DFT results

Within detailed balance with unit sticking on RPBE//rev-vdW-DF2, AlCl(ads) on Ni₂Al₃(101̄1) with Al termination (remark: the same calculation in rev-vdW-DF2 missed its lab check on binding energies) is found to have a log10 k_des (s⁻¹) at 200 °C of -6.0, a log10 k_des (s⁻¹) at 300 °C of -2.2 and a log10 k_des (s⁻¹) at 400 °C of 0.4.
Within detailed balance with unit sticking on optB88-vdW//rev-vdW-DF2, Al(C2H5)2I adsorbed on Al-terminated θ-CuAl2(001) (remark: the same calculation in rev-vdW-DF2 missed its lab check on binding energies) is found to have a log10 k_des (s⁻¹) at 200 °C of 0.5.